First-principles data

Compound	Symmetry	System	Method	Remark	Result
Ir5Ge7 (iridium germanide)	#107	-	r2SCAN-L	-	density of states N(E) averaged over approximately EF ± 0.4 eV 0.389 states/eV per atom
ZrNbTe4 (zirconium niobium telluride)	#12	-	r2SCAN+D3(BJ)	-	heat of formation -0.8 eV/atom
Ga3Ir3TiHf2Ca3	#44	-	DFT (PBEsol)	doubtful	static dielectric constant ε0 39
Ag2Cu3Al8	Cmmm	neutral Ag-on-Cu antisite (14-fold site), 26-atom cell, from the pure elements	PET-OMAD-S (machine-learned potential)	-	defect formation enthalpy ΔHf 0.7 eV